DFT results

cobalt disilicide (space group Fm-3m), freestanding (100) thin film (t = 0.71 nm), 5 atomic layers thick, Si-terminated top and bottom, top side covered with 7.1 ordered Cl adatoms per nm², current in the [001] direction at 300 K by RPBE on rescaled r2SCAN geometries (remark: not checked against measurements) => ballistic conductance per width (Fermi level shifted by -0.2 eV) 7.33 G₀/nm, ballistic conductance per width (Fermi level shifted by -0.1 eV) 6.92 G₀/nm, ballistic conductance per width (Fermi level shifted by +0.1 eV) 7.45 G₀/nm, ballistic conductance per width (Fermi level shifted by +0.2 eV) 7.16 G₀/nm